First-principles data

HSE06 predicts that F incorporated on the O sublattice neighboring Zr incorporated on the Hf sublattice (FO–ZrHf) in monoclinic HfO2 (energetically preferred configuration in each charge state) (remark: not checked against measurements) has a change in formation energy at a hydrostatic volume change of -1.5% (charge +1, Fermi level at the valence band top) of 5 meV, a change in formation energy at a hydrostatic volume change of +1.5% (charge +1, Fermi level at the valence band top) of -22 meV, a change in formation energy at -2% biaxial strain in the (001) plane (charge +1, Fermi level at the valence band top) of -58 meV, a change in formation energy at +2% biaxial strain in the (001) plane (charge +1, Fermi level at the valence band top) of -13 meV, a change in formation energy at -1% strain under uniaxial stress along [100] (charge +1, Fermi level at the valence band top) of -27 meV and a change in formation energy at +1% strain under uniaxial stress along [100] (charge +1, Fermi level at the valence band top) of 22 meV.

HSE06 gives S incorporated on the N sublattice neighboring the N self-interstitial (S_N–N_i) in wurtzite AlN (energetically preferred configuration in each charge state) (remark: not checked against measurements) a change in formation energy at a hydrostatic volume change of -1.5% (charge 0) of 374 meV, a change in formation energy at a hydrostatic volume change of +1.5% (charge 0) of -366 meV, a change in formation energy at +2% biaxial strain in the (001) plane (charge 0) of -842 meV, a change in formation energy at -1% strain under uniaxial stress along [100] in the most favourable orientation (charge 0) of 74 meV and a change in formation energy at +1% strain under uniaxial stress along [100] in the most favourable orientation (charge 0) of -184 meV.

HSE06 predicts that a P antisite on the In site neighboring Si incorporated on the In sublattice (PIn–SiIn) in cubic InP in F-43m, #216 (energetically preferred configuration in each charge state) has a change in formation energy at a hydrostatic volume change of -1.5% (charge +1, Fermi level at the valence band top) of -171 meV, a change in formation energy at a hydrostatic volume change of +1.5% (charge +1, Fermi level at the valence band top) of 158 meV, a change in formation energy at -2% biaxial strain in the (001) plane in the most favourable orientation (charge +1, Fermi level at the valence band top) of -247 meV, a change in formation energy at +2% biaxial strain in the (001) plane in the most favourable orientation (charge +1, Fermi level at the valence band top) of 158 meV, a change in formation energy at -1% strain under uniaxial stress along [110] in the most favourable orientation (charge +1, Fermi level at the valence band top) of -58 meV and a change in formation energy at +1% strain under uniaxial stress along [110] in the most favourable orientation (charge +1, Fermi level at the valence band top) of -50 meV.

HSE06 gives Sn incorporated on the Si sublattice neighboring H in an interstitial position (Sn_Si–H_i) in α-quartz SiO2 in P3_221, #154 (energetically preferred configuration in each charge state) (remark: not checked against measurements) a change in formation energy at a hydrostatic volume change of -1.5% (charge +1, Fermi level at the valence band top) of 30 meV, a change in formation energy at a hydrostatic volume change of +1.5% (charge +1, Fermi level at the valence band top) of -24 meV, a change in formation energy at -2% biaxial strain in the (001) plane (charge +1, Fermi level at the valence band top) of 75 meV, a change in formation energy at +2% biaxial strain in the (001) plane (charge +1, Fermi level at the valence band top) of -57 meV, a change in formation energy at -1% strain under uniaxial stress along [100] in the most favourable orientation (charge +1, Fermi level at the valence band top) of -17 meV and a change in formation energy at +1% strain under uniaxial stress along [100] in the most favourable orientation (charge +1, Fermi level at the valence band top) of -33 meV.